At the HSE06 level, the complex formed by a carbon substitutional and a single vacancy in elemental silicon (Si) (charge +1, spin 1/2, about C3v symmetry, nucleus: Si with 4 Si at 2.35 to 2.41 Å, 3.75 Å from the atom with the most spin, mean of 6 alike) (remark: sensitive to the k-mesh) shows a net spin on the atom (in its Voronoi cell) of 0.011 electrons, a net s spin on the atom (in its PAW sphere) of 0.001 electrons and a net p spin on the atom (in its PAW sphere) of 0.004 electrons.